First-principles data

compound & symmetry & case & method & remark & result \\
\hline
LuY₂LaO₆(11-20) slab & P3m1, #156 & d_slab = 5.5 Å & HSE06@PBE & - & calculated E_g^dir 4.166 eV \\
Nb2WVO8 & Cmm2 & (010) surface, 10.2 Å film & revPBE & not the ground state & net spin moment 0.2 μB per atom \\
GaIn₅S₆ & - & freestanding sheet & PBE+D3 & doubtful & ionization potential 6.5 eV \\
ScBaGeSi & - & (010)-cut slab, ~8 Å thick, indexed on the ordered crystal's axes, outermost Ge replaced by Pb & PBE & - & electronic density of states near the Fermi level (within about 0.2 eV) 0.778 states/eV per atom \\
AlGa₅P₆ & C222, #21 & - & r2SCAN & - & cell parameter a 5.459 Å; b-axis length 16.35 Å; cell length c 5.459 Å \\
VAlC₂(11-20) slab & P3m1, #156 & d_slab = 5.1 Å & PBE & - & average distance from each atom to its closest neighbor 1.877 Å; extent of the slab's atomic coordinates along the surface normal 3.738 Å; shortest interatomic distance 1.526 Å \\
HfMgB₄ & Pmmm, #47 & titanium atom occupying a hafnium lattice site, x_Ti = 12.5% & r2SCAN & - & electronic density of states near the Fermi level (within about 0.4 eV) 0.204 states/eV per atom \\
ZrPtSn & F-43m & (110) surface, 9.1 Å film & SevenNet-l3i5+D3(BJ) (machine-learned potential) & - & surface energy σ 1.7 J/m^2 \\